* O-precovered Ru(0001) (0.25 ML, hcp sites, 2×2), surface Ru atom (bonded to 9 Ru, and to Cl of the adsorbate; 1.2 Å below the adsorbate-free surface's top heavy atom; one of 2 alike) beside the adsorbed product of the step TiCl4 → TiCl3* + Cl*, coverage 0.99 × 10¹⁴ cm⁻²: r2SCAN ΔSCF on r2SCAN+rVV10 geometries (remark: its lab check passed, but had no case like this; the product may have lower forms) Ru 3d5/2 binding energy (referenced to the Fermi level, calibrated to one measured line) 279.60 eV, E_B(Ru 3d5/2) − E_B(substrate Ru 3d5/2) -0.39 eV, Ru 3d5/2 core-level shift excluding final-state screening, relative to the same line of the substrate -0.36 eV, final-state contribution to the Ru 3d5/2 core-level shift relative to the substrate peak -0.03 eV
* pristine RuAl(110), surface Ru atom (bonded to 6 Al and 4 Ru, and to N and Si of the adsorbate; 0.2 Å above the adsorbate-free surface's top heavy atom; one of 2 alike) beside intact adsorbed SiH2(NMe2)2, coverage 1.00 × 10¹⁴ cm⁻²: RPBE ΔSCF on r2SCAN+rVV10 geometries (remark: its lab check passed, but had no case like this; its calibration, in a metal, may not carry over; at best metastable, as a reacted form is lower) Ru 3d5/2 binding energy (referenced to the Fermi level, calibrated to one measured line) 279.03 eV